Computed values

[ωB97M-V//ωB97X-D3(BJ)] the product complex of the gas-phase ligand exchange Nb((CH3)3CN)(N(CH3)2)3 + BCl3 → Nb((CH3)3CN)(N(CH3)2)2Cl + BCl2N(CH3)2, singlet (remark: not checked against measurements): enthalpy minus the summed enthalpies of the isolated reactants, all at 298 K = -284.2 kJ/mol
[r2SCAN-D4//ωB97X-D3(BJ)] an intermediate of the gas-phase ligand exchange WHCl5 + BH3 → WH2Cl4 + BH2Cl, singlet, with both the old and the new bonds (remark: not checked against measurements): enthalpy minus the summed enthalpies of the isolated reactants, all at 298 K = -132.7 kJ/mol
[r2SCAN-D4//ωB97X-D3(BJ)] reactant complex of the gas-phase ligand exchange CoCl2 + SiH3N(CH3)2 → Co(N(CH3)2)Cl + SiH3Cl, quartet state (remark: not checked against measurements): enthalpy minus the summed enthalpies of the isolated reactants, all at 298 K = -116.1 kJ/mol
[PBE0-D3(BJ)//ωB97X-D3(BJ) (ωB97X-V for some structures)] ligand-exchange intermediate for WO(CH3)3F(g) + Al(CH3)3(g) → WO(CH3)4(g) + Al(CH3)2F(g), spin multiplicity 1, containing both the breaking and the forming bonds (remark: not checked against measurements): enthalpy minus the summed enthalpies of the isolated reactants, all at 298 K = -77.4 kJ/mol
[PBE0-D3(BJ)//ωB97X-D3(BJ)] the reactant complex of the gas-phase abstraction Si(CH3)3(N(CH3)2) + Cl → Si(CH2)(CH3)2(N(CH3)2) + HCl, doublet (remark: not checked against measurements): enthalpy minus the summed enthalpies of the isolated reactants, all at 298 K = -108.9 kJ/mol
[ωB97M-V//ωB97X-D3(BJ)] the reactant complex of the gas-phase oxidative addition IrCl3 + HI → IrHCl3I, triplet (remark: not checked against measurements; strong spin-orbit coupling is left out): enthalpy minus the summed enthalpies of the isolated reactants, all at 298 K = -79.6 kJ/mol
[r2SCAN-D4//ωB97X-D3(BJ)] product adduct in the gas-phase ligand-exchange reaction of Ir(CH3)3F3 with Al(CH3)3 to give Ir(CH3)4F2 and Al(CH3)2F, spin-1/2 state (remark: not checked against measurements; strong spin-orbit coupling is left out): enthalpy minus the summed enthalpies of the isolated reactants, all at 298 K = -296.7 kJ/mol
[PW6B95-D3(BJ)//ωB97X-D3(BJ)] product adduct in the gas-phase ligand-exchange reaction of IrCl(CO)3 with AlI3 to give IrI(CO)3 and AlClI2, total electron spin 0 (remark: not checked against measurements): enthalpy minus the summed enthalpies of the isolated reactants, all at 298 K = -126.4 kJ/mol